Formula & Space group & Method & Result \\
\hline
ordered NiAs0.5P0.5 & P2_1/c, no. 14 & r²SCAN & 400–700 nm absorption cross section per volume of a sphere in water in the small-particle limit 14 μm²/μm³; 700–1350 nm absorption cross section per volume of a sphere in water in the small-particle limit 4.5 μm²/μm³ \\
Ba2Au3Zn4In & P-4m2, no. 115 & r²SCAN & CIE L* 84; color coordinate a* 0.00; colour coordinate b* 5; CIELAB chroma C* 5 \\
La6RhAl2 & P-62m & r²SCAN & magnetic moment per atom 0.0 μ_B/atom \\
Ba2In6Sn & P-3m1, no. 164 & r²SCAN & dNN(In–In) 3.02 Å; closest In–Sn contact distance 3.10 Å; closest Ba–In contact distance 3.67 Å \\
PrOI & P4/nmm, no. 129 & r2SCAN+rVV10 & ab-plane hole mass 0.94 mₑ; effective mass of holes in the c direction 1.6 mₑ \\
Sc2TeSe & P63/mmc & r²SCAN & mean Bader effective charge QB of Sc 1.53 e; mean Bader effective charge QB of Te -1.38 e; mean Bader effective charge QB of Se -1.68 e \\
Ag3AsS3 & C2/c, no. 15 & r²SCAN & energy spacing of the two uppermost valence bands 0.00 eV \\
Zr6CO2N3 & C2/m, no. 12 & r²SCAN & closest Zr–N contact distance 2.23 Å; closest Zr–C contact distance 2.28 Å; closest Zr–O contact distance 2.36 Å \\
Hf3VMn8 & Cm & r²SCAN & magnetic moment on the vanadium atom -2.14 μB \\
PtTe2 & P6_3mc, no. 186 & r2SCAN+rVV10 & wavelength of the dip in reflectivity 560 nm; dip reflectivity R_dip 51 % \\
PuIr3B2 & P6/mmm & r²SCAN & 400–700 nm absorption cross section per volume of a sphere in water in the small-particle limit 12 μm²/μm³; 700–1350 nm absorption cross section per volume of a sphere in water in the small-particle limit 4.5 μm²/μm³ \\
Rb2Ca2NpO6 & C2/m, no. 12 & r²SCAN & magnetic moment on the neptunium atom 1.03 μB \\